[HISS] intact Si-Si bond near the interface of SiO2 atop strain-relaxed Si0.25Ge0.75(001), 0.7 Å into the Si0.25Ge0.75 from interface 2, total charge 0, reaction: Si-Si + H2O → Si-OH + H-Si (remark: one path at one site in one model; the bonds that change differ from those named; not checked against measurements): activation energy of the reverse reaction = 1.74 eV
[r2SCAN+rVV10] β-Si3N4(0001) with 6.0 NH2 and 6.0 NH per nm², etch step (*N)2(*NH)Si(NH2) + HF(g) + HF(g) → (*N)(*NH)SiF(NH2) + *NH + HF(g) (HF breaking the Si-N back bond (to *N), with a second HF as the proton's relay), 1.50 nm² cell (remark: this method missed its lab check on barriers; a higher saddle may lie on the way; the saddle covers only a later part of the step; the saddle covers only part of the step): barrier for the reverse step, starting from an intermediate = 0.12 eV
[HISS] Si dangling bond back-bonded to three Si atoms near the Si2N2O/Si(001) interface, 1.0 Å into the Si from interface 2, total charge 0, reaction: Si• + H2O → Si-OH + H (remark: one path at one site in one model; the bonds that change differ from those named; the released atom ends up bonded, not free; not checked against measurements): activation energy of the reverse reaction = 1.58 eV
[rev-vdW-DF2//r2SCAN+rVV10] clean Si(001)-(2×1) apart from the reaction site, reaction CH2* → CH* + H* (decomposition of an adsorbed fragment; the group's H moves to a surface Si atom that is two bonds from its site) bridging the two atoms of one dimer (Si and Si), lateral cell area of 2.36 nm² (remark: r2SCAN+rVV10 missed its lab check on barriers): reverse reaction barrier = 1.42 eV
[rev-vdW-DF2//r2SCAN+rVV10] clean MgO(100) slab, ligand transfer O* + SOF2 → O-SOF* + F*, which hands F to a top Mg atom (originally bonded to 5 O), A = 1.41 nm² per surface cell (remark: not checked against measurements; its electronic state is in doubt; other bonds change too; the saddle may be that of another motion): Ea,rev = 0.94 eV
[DFT (r2SCAN)] carbon dangling bond (C on a top-layer Si site, with three C neighbors) near the interface between SiO2 and the polar faces of 4H-SiC (model 4), 0.9 Å into the 4H-SiC from interface 1, the Si face, (0001), of 4H-SiC against SiO2, total charge -1, reaction: C-H → bare C + H in a nearby bond (remark: one path at one site in one model; the bonds that change differ from those named; the products have a lower arrangement; the same calculation in HSE06 missed its lab check): activation energy of the reverse reaction = 1.21 eV
[DFT (r2SCAN)] regular near-interface Si–Si bond in SiO2/Si(001) model 2, 1.9 Å into the Si from interface 1, total charge 0, reaction: Si-Si + NH3 → Si-NH2 + H-Si (remark: one path at one site in one model; an end point may not be fully relaxed; more than one step, with one saddle converged; not checked against measurements): activation energy of the reverse reaction = 1.96 eV
[HSE06-D3(BJ)//r2SCAN+rVV10] Ge(001)-(2×1):Cl, reaction Ge2H6(g) + Cl* → GeH3* + GeH3Cl(g) (exchange with a surface group; the two bonds swap partners) at a surface Ge atom, lateral cell area of 2.56 nm² (remark: not checked against measurements; a higher saddle may lie on the way; the saddle covers only a later part of the step; the saddle covers only part of the step): energy barrier of the reverse surface reaction, from adsorbed products = 2.29 eV
[RPBE//r2SCAN+rVV10] F-covered Ta(110) (0.8 F atoms per nm² on the terrace), etch step *TaF + *F → TaF2(g) (the Ta is an adatom, and takes F from the terrace), A = 1.23 nm² per surface cell (remark: not checked against measurements; a higher saddle may lie on the way): transition-state energy relative to the adsorbed products = 0.99 eV
[ωB97M-V//r2SCAN+rVV10] hydroxylated α-Al2O3(0001), with 15.3 bridging OH per nm², etch step *Al + *OH + HF(g) + NH3(g) → *Al-F + H2O(g) + NH3(g) (HF turning OH into H2O, with NH3 as the proton's relay), 1.37 nm² cell (remark: not checked against measurements; a lower path may exist; a surface atom is also pulled from its site): transition-state energy relative to the adsorbed products = 0.37 eV
[rev-vdW-DF2//r2SCAN+rVV10] otherwise clean GaAs(001)-β2(2×4) surface, reaction PH2* + H* → PH* + H2(g) (elimination from an adsorbed fragment; the group's H leaves with the other site's H) at a threefold atom at the trench's edge and the dimer atom that it bears (Ga-PH2 and As-H), lateral cell area of 2.55 nm² (remark: not checked against measurements; the path's product lies well above the lowest): energy barrier of the reverse surface reaction, from adsorbed products = 0.68 eV
[RPBE//r2SCAN+rVV10] bare monoclinic ZrO2(001), etch step *OH + *OH → *O + H2O(g) (H2O forming from OH and a neighbouring OH; once the site has reacted with 2 HBr), 1.07 nm² cell (remark: not checked against measurements; a higher saddle may lie on the way; the initial surface may have a lower form; the product is barely a minimum; the saddle covers only a later part of the step; the saddle covers only part of the step; the surface is metastable, as it has a lower form): transition-state energy relative to the adsorbed products = 0.02 eV